Simulation summary

crystal; space group; functional; CBM effective mass [m0]
NaCr3Se3; P63/m, #176; r²SCAN; 0.97